With HSE06, we obtain for Sc2Sb2SeTe5 (010) in Cm (film 4.0 angstroms in thickness) an electron affinity (EA) of 3.81 eV.